First-principles data

r2SCAN with HSE06 band edges predicts that a NiSi2 contact to Ge (111) has an n-type barrier height of 0.57 eV and a p-type barrier height of 0.08 eV.
r2SCAN+rVV10 with HSE06 band edges gives orthorhombic ZrSi (111) on a trigonal Se (10-10) substrate (remark: this method failed a lab check: a barrier's change between two metals on one substrate) an n-type barrier height of 1.35 eV and a p-type barrier height of 0.22 eV.
r2SCAN+rVV10 with HSE06 band edges predicts that Ta3N5 (110) covered by Re (0001) has an n-type barrier height of 0.31 eV.
r2SCAN+rVV10 with HSE06 band edges gives monolayer MoSSe (S side down) on a NiSi2 (110) electrode (remark: this method failed a lab check: a barrier's change between two contacts, against spectra) an n-type barrier height of 0.641 eV and a p-type barrier height of 1.306 eV.